Within DFT-r2SCAN, interstitial Fe (Fe_i) in monoclinic hafnium dioxide (lowest formation energy configuration for each q) (remark: not checked against measurements) is found to have a (2+/1+) defect level above the top of the valence band of 2.55 eV, a pressure coefficient of the (+2/+1) charge transition level with respect to the valence band edge of 4 meV/GPa and a pressure derivative of the (+2/+1) level depth below the conduction-band minimum of 1 meV/GPa.